Computed values

The band of the Ru-O stretch of O bonded to Mo and Ru (mixed with the skeletal bend at Mo bonded to Cl, two O and three Ru; Mo-Cl stretch of Cl bonded to Mo; the higher in wavenumber of 2 such; one mode per cell) at the reacting site after the step MoO2Cl2 → MoO2Cl* + Cl* on bare Ru(0001) (1.0 nm² cell) was studied in GGA-PBEsol (remark: not checked against measurements; the product may have lower forms), where its IR intensity per cell with the field normal to the surface equals 17 km/mol.

The band of the O-H stretch of OH bonded to Ge (3 modes per cell) at the reacting site before the step O-H* + MoO2Cl2 → O-MoO2Cl* + HCl on Ge(100)-(2×1) surface made up of H–Ge–Ge–OH dimers with all OH groups on one side of the row (cell covering 1.3 square nanometres) was studied in r²SCAN+rVV10 (remark: not checked against measurements; this method's intensities are noisy on Si and Ge, and weak ones by twofold or more), where its IR intensity per cell with the field normal to the surface equals 60 km/mol.

The band of the bend of OH bonded to Hf and three Mg (the higher in wavenumber of 2 such; one mode per cell) at the reacting site after the step O-H* + HfCl4 → O-HfCl3* + HCl on hydroxylated MgO(111), with 13.1 bridging OH per nm² (cell covering 0.9 square nanometres) was studied in r²SCAN+rVV10 (remark: not checked against measurements; the product may have lower forms), where its IR intensity per cell with the field normal to the surface equals 99 km/mol.

The band of the O-H stretch of hydrogen-bonded OH2 bonded to Ga (the 5th highest in wavenumber of 5 such; one mode per cell) on GaN(0001) with Ga on-top site coverages θ(OH) = 0.75 and θ(H2O) = 0.25 (cell covering 1.0 square nanometres) was studied in rev-vdW-DF2 (remark: not checked against measurements; the slab has an unscreened polarization field), where its IR intensity per cell with the field normal to the surface equals 1.3 km/mol.